* tetragonal ordered Sr0.8Ca0.2O [I4/m], (110) surface, thickness t = 16.9 Å: r²SCAN+D4 specific surface energy 1.09 J/m²
* tetragonal Zn2In3 [P4/mbm], (101) surface, thickness t = 12.6 Å: GGA-PBEsol computed band-gap energy 0.00 eV